Calculated properties

amorphous SiO2 with 4.1 OH per nm², reaction O-H* + MoCl5 → O-MoCl4* + HCl at a full inhibitor layer of (3-aminopropyl)triethoxysilane (bound by APTES + H* → SiC7H18NO2* + C2H6O; 1.4 per nm²), less one molecule per cell,, 1.45 nm² cell
functional: rev-vdW-DF2//r²SCAN+rVV10
remark: not checked against measurements; one patch of a glass that a learned potential made; the separated products may be too high; the slab has a lower form
reaction energy including product desorption, relative to the separated reactants: -0.33 eV

gaseous MoCl5(NMe3)
functional: PBE0-D3(BJ)
d_min(Mo-Cl), central atom to ligand: 2.249 Å
upper end of the range of central Mo to ligand Cl distances: 2.321 Å
Mo-N bond length (central atom to ligand): 2.451 Å
partial charge on the central Mo from IAO population analysis: 1.24 e
q_Bader(Mo), central atom: 2.16 e

Ir in Fm3̄m, no. 225, migration of a substitutional Sn impurity atom into a neighboring V_Ir, jump vector (0, 0.5, 0.5) in fractional coordinates, jump length 2.72 Å
functional: RPBE + a wind-force scattering model
remark: the same calculation in r2SCAN missed its lab check; its sign is often wrong in transition metals
electromigration wind-force coefficient K, Z*_wind × ρ, with j parallel to the jump vector (negative = force in the direction of electron flow): 66 micro-ohm cm

W in Im-3m, in uniaxial strain normal to (100), lateral lattice held
functional: r²SCAN
remark: past the first instability in r2SCAN
frequency of the softest non-translational phonon mode in a small supercell under 18% tensile strain (negative values denote imaginary modes): -0.29 THz
frequency of the softest non-translational phonon mode in a small supercell under 21% tensile strain (negative values denote imaginary modes): -1.57 THz
frequency of the softest non-translational phonon mode in a small supercell under 24% tensile strain (negative values denote imaginary modes): -2.15 THz

2×1 reconstruction of the Si₀.₅Ge₀.₅ (100) surface terminated with one chlorine per dimerized atom, reaction AsH3 → AsH2* + H*, supercell area of 1.22 nm²
functional: HSE06-D3(BJ)//r²SCAN+rVV10
remark: r2SCAN+rVV10 missed its lab check on barriers; one random arrangement of the alloy
E_TS − E_IS, with the adsorbed state as initial state (IS): 1.55 eV
ΔE‡ relative to the separated reactants: 1.34 eV

unsupported (100) nanosheet comprising 6 cationic layers of orthorhombic Pca21-Hf₀.₅Zr₀.₅O₂, polar axis c, Hf and Zr in alternate planes, 1×2 cell, bare, doped with 1 Ge for Hf per 51 Å² cell, dopants in the outermost cation layer at the face with the lower vacuum level before doping
functional: one-shot HSE06 on r²SCAN+rVV10 orbitals and geometries
remark: the same calculation in r2SCAN+rVV10 missed its lab check; the doped film is only metastable; includes the doped film's leaving its phase with the dopants in the middle
segregation energy from the film's middle (negative if favorable): -0.584 eV per Ge

single H2O inserted into amorphous In-Ga-Zn oxide (1:4:1 cation ratio) as an intact molecule or an OH pair, at a site beside a void where it rests at charge 0 as two hydroxyls, with O bonded to Ga at 2.01 Å, In at 2.11 Å, and O bonded to Ga at 1.93 Å, In at 2.33 Å
functional: DD-PBE0
remark: a learned potential made the glass; not checked against measurements, and a related check on crystals missed; one site in one model
energy of two hydroxyls relative to the intact molecule: -0.71 eV

theta-Al₂O₃, V_Al, charge +2, spin 3/2, on the Al site with 4 O at a mean 1.77 Å, about C1 symmetry, nucleus: O with 3 Al at 1.80 to 1.96 Å, 2.98 Å from the atom with the most spin
functional: DD-PBE0 on HSE06 geometries
remark: a lower, rearranged state exists; the state is in doubt; the ground state is unsure
isotropic hyperfine interaction with the oxygen-17 nucleus: -16.5 MHz
¹⁷O anisotropic HFCC A_aniso (A∥ = A_iso + 2A_aniso): -28.7 MHz
C_Q(¹⁷O): -7.62 MHz
net spin within the atom's Voronoi cell: 0.522 electrons

amorphous In-Ga-Zn oxide (In:Ga:Zn = 1:1:2), Ga atom (bonded to 5 O; 3.99 Å from the defect) at interstitial H (charge -1; as a hydroxyl; nearest metals Zn at 2.3 Å, Zn at 2.5 Å, Zn at 2.6 Å, In at 2.9 Å and Zn at 2.9 Å)
functional: LAK on r²SCAN geometries
remark: such values missed their lab check; a learned potential made the glass; it may ionize in a larger cell; metals trap two of the electrons, and in HSE06 such forms are almost never as stable as charge +1; includes a lasting rearrangement of the glass
⁷¹Ga C_Q: -22.5 MHz

diamond cubic Si in Fd3̄m, no. 227, Cᵢ–Sb_Si pair, charge 0, spin 1/2, about Cs symmetry, nucleus: Si with 3 Si at 2.35 to 2.37 Å and 1 Sb at 2.66 Å, 5.86 Å from the atom with the most spin
functional: r²SCAN on HSE06 geometries
net spin within the atom's Voronoi cell: 0.100 electrons

non-crystalline In–Ga–Zn oxide with [In]:[Ga]:[Zn] = 1:3:2, Ga atom (bonded to 4 O at 1.82 to 1.86 Å) (the lower in coupling of 2 such), non-defective cell, melt-quench realization 2
functional: r²SCAN with semicore states
remark: such values missed their lab check; a learned potential made the glass
⁷¹Ga C_Q: -14.1 MHz

beta-Ga₂O₃, Hᵢ, growth conditions chosen to minimise the dopant's formation energy, H chemical potential -0.71 eV referenced to the element
functional: r²SCAN with HSE06 band edges
remark: a lower state may be missing; not checked against measurements
defect formation energy of the +1 charge state for E_F at the valence band edge: -2.22 eV
defect formation energy of the -1 charge state for E_F at the valence band edge: 6.39 eV
defect formation energy at mid-gap: -0.12 eV

CH₂CH(a) → CH₂C(a) + H(a) on the Ru(0001) facet
functional: rev-vdW-DF2
remark: not checked against measurements
reaction energy with each species adsorbed separately: -0.52 eV

the gas-phase dissociative ionization e⁻ + InFBr2 → InFBr + Br⁺ + 2 e⁻
functional: ωB97M-V//ωB97X-D3(BJ)
remark: not checked against measurements
E_th (thermochemical, 0 K): 14.79 eV

Si–O bond cleavage in Si(OH)F₂-OSiH₃ (a cluster model of SiO₂) by aqueous F⁻ in the presence of NH₄⁺, 3 more waters included explicitly, 1 mol dm⁻³ etchant with its components already associated, proceeds associatively
functional: PBE0-D3(BJ)/SMD//B3LYP-D4
remark: this method missed its lab check
Gibbs free energy of association of the separated reactants into the reactant complex at 25 °C: 4.8 kJ mol⁻¹
free energy of the Si–F bond-forming transition state TS1 relative to the isolated reactants at 25 °C: 21.8 kJ mol⁻¹
ΔG(INT1, adduct) at 25 °C relative to separated reactants: -8.5 kJ mol⁻¹
free energy of the second transition state (formation of the Si–O bond) relative to the isolated reactants at 25 °C: 26.1 kJ mol⁻¹
ΔG(IM2) relative to isolated reactants (adduct, T = 25 °C): 22.4 kJ mol⁻¹
TS3 Gibbs energy vs. free reactants (3 H transfers, 25 °C): 50.1 kJ mol⁻¹

hexagonal SiC (4H, P6₃mc) with 1.3×10²¹ Sb atoms/cm³ occupying 2.78% of the Si positions, neutral impurity under periodic boundary conditions, cubic-like (k) site surrounded by 4 C, site-symmetry group 3m, cell held at the undoped r2SCAN lattice, without spin-orbit coupling
functional: r²SCAN
remark: not checked against measurements; another form is close in energy, and other methods may prefer it
ε_F − ε_c for rigid undoped-host bands at matched electron concentration: 0.378 eV
electronic density of states at E_F from the undoped band structure, rigidly filled with the same number of conduction electrons: 7.7e+21 per eV per cm³

amorphous HfO2 with 6.7 OH per nm², reaction O-H* + MoCl5 → O-MoCl4* + HCl at a full inhibitor layer of ethanol (bound by EtOH + OH* → C2H5O* + H2O; 5.9 per nm²), less one molecule per cell,, 1.19 nm² cell, gas at 10 Pa
functional: transition-state theory on r²SCAN+rVV10
remark: not checked against measurements; from a constrained structure, not a true saddle; one patch of a glass that a learned potential made; with estimated vibrations
log10 of the reaction probability per surface collision at 400 °C: -4.0

elementary step Si₃H₈* + * → SiH₃SiH₂SiH₂* + H* on CoSi₂(111) with Si termination
functional: rev-vdW-DF2
remark: not checked against measurements; an adsorbed state has a lower form, perhaps behind a barrier; a pose with a barely broken bond is lower
reaction energy with each species adsorbed separately: -1.03 eV

clean Au(111), ordered monolayer of the phosphonic acid C12H27O3P (R-PO(OH)2 → RPO3H* + ½ H2, R = dodecyl), 4.58 molecules/nm², 1 per cell
functional: rev-vdW-DF2
remark: this kind of calculation missed its lab check; such changes were mostly too negative; without the herringbone reconstruction
WF shift vs. uncoated substrate: -1.18 eV

the reaction cyclo[CCCH2CH2CHCHCHCH2]* → cyclo[CCCH2CH2CCHCHCH2]* + H* on Rh(211)
functional: rev-vdW-DF2
remark: not checked against measurements
reaction energy with each species adsorbed separately: 0.28 eV

zinc-blende GaP in F4̄3m, no. 216, V_P–V_Ga pair, charge +1, spin 1/2, about Cs symmetry, nucleus: Ga with 4 P at 2.34 to 2.38 Å, 2.35 Å from the atom with the most spin, mean of 2 alike
functional: PBEsol on HSE06 geometries
net spin within the atom's Voronoi cell: 0.016 electrons

unsupported (001) nanosheet comprising 3 cationic layers of orthorhombic Pca21-ZrO₂, c-axis polarization, per 27 Å² cell: 1 extra OH⁻ on the positive side, 1 extra H⁺ on the negative side
functional: one-shot HSE06 on r²SCAN+rVV10 orbitals and geometries
remark: not checked against measurements; sensitive to the arrangement of H; the k-mesh can miss a band edge
ionization potential E_vac − E_VBM at the positively polarized surface: 6.98 eV
VBM depth below the vacuum level of the negative polar face: 7.22 eV
electron affinity (positive polarization face): 2.22 eV
EA (negative polar face): 2.46 eV
calculated band-gap energy (counting any surface states): 4.76 eV

rutile TiO₂ with 1 Ti replaced by Be and 2 interstitial hydrogen in a supercell of 16 formula units, lowest-energy configuration found, relaxed to zero stress, space group P1, ideal rutile axes with a ≤ b, single domain at 0 K and constant strain
functional: LDA
remark: the same calculation in r2SCAN+rVV10 missed its lab check; the rutile cell is partly reconstructed; the rutile cell can't hold a distortion that may lower it; the cell is polar, so this may be a frozen ferroelectric's response; undoped rutile TiO2 comes out much too soft
directionally averaged static relative permittivity ε_r: 113
static relative permittivity along the a axis: 81.3
static dielectric constant along b: 92.4
c-axis static κ: 167

wurtzite GaN with Mg on 8.33% of the cation sites and Si on 8.33% of the cation sites, stress-free, one quasi-random Ga40Mg4Si4N48 cell, uniform polarization reversal through the layered hexagonal structure
functional: PBEsol
remark: not checked against measurements
barrier height for polarization switching: 414.3 meV per formula unit
energy difference between the reversed and initial states at fixed dopant positions: 2.1 meV per formula unit
spontaneous polarisation along c, taken as half the switched charge: 134.5 μC/cm2

Ti in place of one Mo atom in the top plane of the Mo(100) surface
functional: r²SCAN+rVV10 on rescaled rev-vdW-DF2 geometries
remark: the same calculation in rev-vdW-DF2 missed its lab check on pure metals; a whole plane shifted sideways, so it may depend on the slab's size
Ti_Mo defect formation energy with chemical potentials from solid Ti and solid Mo: -1.05 eV
segregation energy E_seg with respect to the same type of site at a depth of 4.6 Å (negative if this site is favoured): -0.50 eV

CSi in F4̄3m, no. 216, Zr_Si at the (111) intrinsic stacking fault, 0 charge state, referenced to the corresponding site in the bulk
functional: PBEsol on rescaled r²SCAN geometries (VASP)
remark: not checked against measurements
site energy at 0.3 Å from the fault center toward the cation face (hexagonal stacking): -0.164 eV
segregation energy E_seg (negative if favourable) in locally hexagonal stacking, 2.2 Å from the fault centre on the anion-face side: 0.018 eV
relative energy of the site with local cubic stacking 2.8 Å from the fault midplane on the cation-face side: -0.182 eV

dissociation of adsorbed CH₃N(CH)CH₂CH₂N(CH₂)CH₃ into adsorbed CH₃N(C)CH₂CH₂N(CH₂)CH₃ and H on the Al/Co-terminated CoAl(110) surface
functional: harmonic transition-state theory on r²SCAN+rVV10//rev-vdW-DF2
remark: the same calculation in rev-vdW-DF2 missed its lab check on barriers; the slab's lower magnetic state isn't used
log10 k_f(200 °C) in s⁻¹: 11.5
log10 k_f(300 °C) in s⁻¹: 12.0
log10 k_f(400 °C) in s⁻¹: 12.3
log10 of the reverse rate constant in s⁻¹ at 300 °C, per site at unit coverages: -2.7

gaseous Mo(OMe)3, name: trimethoxomolybdenum
functional: CCSD(T)//ωB97X-D3(BJ)
remark: not checked against measurements; spin-contaminated
vertical electron affinity EA_v: 0.33 eV

gaseous Sb(OMe), name: methoxoantimony
functional: ωB97X-D3(BJ)
Sb-O internuclear distance: 1.955 Å

AbA BaB AbA BaB polytype of 4-layer WS₂, stacking listed bottom to top, anions in uppercase
functional: HSE06 on r²SCAN+rVV10 geometries
remark: not checked against measurements
valence band edge E_v at the zone centre relative to the vacuum above the top surface: -5.565 eV
fraction of the VBM probability density in layer 1 from the bottom: 10 %
fraction of the VBM probability density in layer 2 from the bottom: 40 %
fraction of the VBM probability density in layer 3 from the bottom: 40 %
fraction of the VBM probability density in layer 4 from the bottom: 10 %
E_CBM at wave vector 0.53 × ΓK w.r.t. the vacuum above the top surface: -3.828 eV

an extra Rh atom in hydrogenated amorphous silicon nitride (SiN:H) with 20% H, charge -1, Fermi level at mid-gap, mean over cells' lowest sites
functional: PBEsol on r²SCAN geometries
remark: not checked against measurements; the glass is a bond-switching model; the glass settled further in some cells
solution energy relative to bulk Rh: 1.22 eV
solution energy with a gas-phase Rh atom as reference: -5.46 eV

Se on W's site in free-standing monolayer 2H-WSe2
functional: r²SCAN+rVV10
remark: not checked against measurements
formation energy when neutral (from solid Se and bcc W): 5.02 eV
E_f (q = 0, W-rich): 5.84 eV
E_f (q = 0, Se-rich): 3.40 eV